When Sn8PbSi (I-4) (on the lattice of Sn8GeSi) is calculated with r²SCAN, the min. optical phonon freq. at Γ (imag. as negative) is 44.53 cm^-1.

We ran MS-B86bl on orthorhombic ordered PbS0.25Se0.25Te0.5 (Pmm2, No. 25) (remark: doubtful) and found that its m_e* is 0.15 m_0.

We ran PET-MAD-S 1.6 (machine-learned potential) on orthorhombic GaHfV (Imma, No. 74) and found that its arithmetic mean of the Voigt and Reuss shear moduli is 62.14 GPa, its E_Hill is 158.6 GPa, its Hill-averaged Poisson ratio is 0.277, its aggregate compressional wave velocity V_P is 4.487 km/s, its transverse wave speed c_T in a polycrystalline solid is 2.494 km/s and its Debye temperature from elastic constants is 324.3 K.

We ran GGA-PBEsol on monoclinic K2Li2Se4Zr (C2/m, No. 12) (remark: doubtful) and found that its ε(0) is 31.9.